Calculated properties

With PBEsol at r2SCAN's lattice, we obtain for interstitial F next to interstitial O in 4H-SiC (P63mc) (4H polytype, charge -1, Cs symmetry, local vibrational mode: the only one, an asymmetric C-O-Si stretch) an ω_harm of 1159 1/cm. Calculations on interstitial Ru in bixbyite In2O3 (Ia-3) (in the growth that favours it most, with chemical potentials relative to the elements of 0 eV for Ru) with r2SCAN with HSE06 band edges + a hydrogenic model with r2SCAN's band mass (remark: a lower state may be missing; not checked against measurements) yield a formation energy at the VBM for charge state +1 of 1.30 eV and a formation energy at the VBM for charge state 0 of 3.88 eV. With DD-PBE0 on HSE06 geometries, we obtain for N at the O position in rutile germania (charge 0, spin 1/2, about C2v symmetry, nucleus: Ge with 5 O at 1.88 to 1.89 Å and 1 N at 1.93 Å, 1.93 Å from the atom with the most spin) a ⁷³Ge quadrupolar coupling constant of -15.2 MHz and an integrated spin magnetization in the atom's Voronoi volume of -0.007 electrons. With rev-vdW-DF2, we obtain for CHCHCHCC adsorbed on Si-terminated CoSi2(111) a closest C(ads)–Si(surf) contact of 1.80 Å, a closest C(ads)–Co(surf) contact of 1.94 Å, a largest C-C bond length inside the adsorbate of 1.46 Å and a length of the longest C-H bond within the adsorbed species of 1.10 Å.